Simulation summary

Task: estimate the one-shot HSE06 on r²SCAN+rVV10 orbitals and geometries result for a free-standing (112) film of 8 cation layers cut from tetragonal (P42/nmc) Hf0.5Zr0.5O2 (indexed on a 3.6 × 3.6 × 5.2 Å cell, Hf and Zr in alternate planes, with 1 H2O taken up on each face per 37 Å² cell) (remark: the same calculation in r2SCAN+rVV10 missed its lab check; it may have no barrier to the lower form; only metastable).
Answer: surface energy σ (mean of both faces, relative to the crystal and free H2O at 0 K) 0.57 J/m2